Calculated properties

| Formula | Space group | Method | Result |
|---|---|---|---|
| Tl2Pd3PtSe6 | R-3m | r2SCAN, without spin-orbit coupling, at 300 K | electron density-of-states effective mass 1.02 m₀; hole DOS mass 2.97 m₀ |
| In2Si2O7 | C2/m | a calculation of effective masses (r2SCAN on HSE06's structure, without spin-orbit coupling) | electron density-of-states effective mass 0.38 m₀; hole DOS mass 15.29 m₀; mean hole effective mass mh* 5.79 m₀; minimum interband spacing to the next-higher band over near-edge electron states 3.42 eV; electron effective mass in the lightest direction 0.37 m₀; heaviest principal electron mass 0.43 m₀ |
| Sr2MgH4F2 | I4/mmm | r2SCAN meta-GGA | electron density-of-states effective mass 1.44 m₀; hole DOS mass 0.92 m₀; minimum interband spacing to the next-higher band over near-edge electron states 1.32 eV; electron effective mass in the lightest direction 0.34 m₀; abs(Ec↑ − Ec↓) 0.00 eV; energy of the next band above the CBM at the same k-point, relative to the CBM 1.35 eV |
| Co4Sb9As3 | R3 | r2SCAN+rVV10, without spin-orbit coupling, at 300 K | electron density-of-states effective mass 2.28 m₀; hole DOS mass 0.10 m₀ |
| Mg2InPN4 | Pmn21 | a calculation of effective masses (r2SCAN on HSE06's structure, without spin-orbit coupling) | electron density-of-states effective mass 0.31 m₀; hole DOS mass 4.07 m₀; mean hole effective mass mh* 2.00 m₀; minimum interband spacing to the next-higher band over near-edge electron states 1.41 eV; electron effective mass in the lightest direction 0.23 m₀; heaviest principal electron mass 0.37 m₀ |
| CaGa2Si2As2 | R-3m | r2SCAN+rVV10, without spin-orbit coupling, at 300 K | electron density-of-states effective mass 1.51 m₀; hole DOS mass 0.21 m₀ |
| BaCa2Cd4Zn2P6 | C2/m | r2SCAN meta-GGA | electron density-of-states effective mass 0.60 m₀; hole DOS mass 0.54 m₀; minimum interband spacing to the next-higher band over near-edge electron states 0.09 eV; electron effective mass in the lightest direction 0.16 m₀; heaviest principal electron mass 4.93 m₀; abs(Ec↑ − Ec↓) 0.00 eV |
| tetragonal MgH2 | - | a calculation of effective masses (r2SCAN on HSE06's structure, without spin-orbit coupling) | electron density-of-states effective mass 1.29 m₀; hole DOS mass 8.74 m₀; mean hole effective mass mh* 1.38 m₀; minimum interband spacing to the next-higher band over near-edge electron states 0.15 eV; electron effective mass in the lightest direction 0.50 m₀; heaviest principal electron mass 0.51 m₀ |